HfTiO4 in No. 4, V_O^0 (site 1 of 4), 24-atom cell
functional: PBEsol
mean outward shift of the defect site's first shell of neighbours: 0.032 Å
largest shift of a host atom: 0.140 Å

ScAlN2 in No. 123, V_Al^0, 64-atom cell
functional: PBEsol
mean outward shift of the defect site's first shell of neighbours: 0.237 Å
largest shift of a host atom: 0.258 Å

BaSrNb2O6 in No. 225, V_Nb^0, 30-atom cell
functional: PBE
mean outward shift of the defect site's first shell of neighbours: 0.158 Å
largest shift of a host atom: 0.467 Å

WGe2SiO8 in Cmm2, neutral O vacancy (site 2 of 4), 24-atom cell
functional: PBEsol
mean outward shift of the defect site's first shell of neighbours: -0.113 Å
largest shift of a host atom: 0.261 Å

K3TaNb2O9 in No. 38, V_K^0 (site 1 of 2), 30-atom cell
functional: PBEsol
mean outward shift of the defect site's first shell of neighbours: 0.026 Å
largest shift of a host atom: 0.040 Å

Ta3Mn3Sb2 in No. 25, Ta_Sb^0 (site 1 of 2), 32-atom cell
functional: PBE
mean outward shift of the defect site's first shell of neighbours: -0.054 Å
largest shift of a host atom: 0.150 Å

Ba3Ca in P63/mmc, neutral Ba vacancy, 24-atom cell
functional: r2SCAN
mean outward shift of the defect site's first shell of neighbours: -0.040 Å
largest shift of a host atom: 0.274 Å

SnPt2S3Se3 in No. 156, V_Pt^0 (next to 6 S), 36-atom cell
functional: r2SCAN+D3(BJ)
mean outward shift of the defect site's first shell of neighbours: 0.134 Å
largest shift of a host atom: 0.466 Å

Si4C3Ge in No. 115, V_Si^0 (next to 4 C), 32-atom cell
functional: PBEsol
mean outward shift of the defect site's first shell of neighbours: 0.171 Å
largest shift of a host atom: 0.188 Å

MnZnF4 in No. 65, V_Mn^0, 24-atom cell
functional: PBE
mean outward shift of the defect site's first shell of neighbours: 0.161 Å
largest shift of a host atom: 0.297 Å

ScBi2AlO6 in No. 146, V_Al^0, 40-atom cell
functional: PBEsol
mean outward shift of the defect site's first shell of neighbours: 0.243 Å
largest shift of a host atom: 0.463 Å

MgZn3S4 in No. 156, V_S^0 (site 3 of 4), under +1% of biaxial strain in the (0001) plane, 32-atom cell
functional: PBEsol
mean outward shift of the defect site's first shell of neighbours: -0.188 Å
largest shift of a host atom: 0.868 Å

GaAl5As6 in Pmm2, neutral Al vacancy (site 1 of 3), 24-atom cell
functional: PBEsol
mean outward shift of the defect site's first shell of neighbours: -0.172 Å
largest shift of a host atom: 0.288 Å

Zr2TiPtSi4 in No. 6, V_Ti^0, 32-atom cell
functional: PBE
mean outward shift of the defect site's first shell of neighbours: -0.013 Å
largest shift of a host atom: 0.183 Å

Ru2PSb in No. 31, V_P^0, 32-atom cell
functional: PBE
mean outward shift of the defect site's first shell of neighbours: 0.121 Å
largest shift of a host atom: 0.232 Å

WMo2Si6 in C222, neutral W vacancy, 36-atom cell
functional: r2SCAN
mean outward shift of the defect site's first shell of neighbours: -0.074 Å
largest shift of a host atom: 0.121 Å